DFT results

* Zn8Au3AgTi4 (space group I4/mmm): SOGGA (remark: doubtful: it includes the strain energy of another functional's geometry) energy of mixing from TiAuZn2 and TiAgZn2 in the P4/mmm structure 2.869 meV/atom